[r2SCAN + SOC] BaGa2O4 [P6322]: VB spin splitting = 0.00 meV, magnitude of the conduction-band spin splitting = 0.00 meV
[r2SCAN + SOC] SrSO₄ [Cmcm, no. 63]: VB spin splitting = 0.00 meV, spin-splitting parameter α of the valence band = 0.00 eV Å, magnitude of the conduction-band spin splitting = 0.00 meV, conduction-band spin-splitting coefficient α = 0.00 eV Å